First-principles data

RPBE//r2SCAN+rVV10 run on (0001)-oriented α-Al2O3 with a hydroxylated surface, 15.3 bridge-bonded OH per nm², reaction O-H* + Ir(acac)3 → O-Ir(acac)2* + Hacac (first ligand exchange), 1.37 nm² simulation cell (remark: not checked against measurements) finished: desorption energy of the gas-phase product = -0.37 eV